DFT results

Formula; Symmetry; Case; Method; Volume [Å³ per atom]
MgZn4SSe4; I-4m2; ε_[001] = +2%, uniaxial; HSE06; 23.2